Calculated properties

| compound | symmetry | system | theory | remark | result |
|---|---|---|---|---|---|
| rhombohedral lanthanum aluminate | No. 167 | diffusion of interstitial P, path: the lowest for long-range travel, charge -1 | r²SCAN | rough, as the host's stress is far from linear; depends on the cell's size; a rival form or path lies close; not checked against measurements | migration volume (positive if pressure raises the barrier) 6.1 Å³; slope of the migration barrier with tensile biaxial strain in the (001) plane -121 meV/%; slope of the migration barrier with tensile strain under uniaxial stress along [100] (minimum over orientations) -65 meV/%; slope of the migration barrier with tensile strain under uniaxial stress along [100] (maximum over orientations) -7 meV/% |
| cubic yttrium oxide | No. 206 | diffusion of interstitial Pt, path: the lowest for long-range travel, charge +2 | PBEsol | a rival form or path lies close; not checked against measurements | migration volume (positive if pressure raises the barrier) -3.7 Å³; slope of the migration barrier with tensile biaxial strain in the (001) plane (minimum over orientations) -124 meV/%; slope of the migration barrier with tensile biaxial strain in the (001) plane (maximum over orientations) 164 meV/%; slope of the migration barrier with tensile strain under uniaxial stress along [110] (minimum over orientations) -131 meV/%; slope of the migration barrier with tensile strain under uniaxial stress along [110] (maximum over orientations) 121 meV/% |
| fluorite calcium fluoride | - | diffusion of interstitial Si, path: the lowest for long-range travel, charge 0 | PBEsol | a rival form or path lies close; not checked against measurements | migration volume (positive if pressure raises the barrier) 1.4 Å³; slope of the migration barrier with tensile biaxial strain in the (001) plane (minimum over orientations) -77 meV/%; slope of the migration barrier with tensile biaxial strain in the (001) plane (maximum over orientations) 44 meV/%; slope of the migration barrier with tensile strain under uniaxial stress along [110] (minimum over orientations) -93 meV/%; slope of the migration barrier with tensile strain under uniaxial stress along [110] (maximum over orientations) 54 meV/% |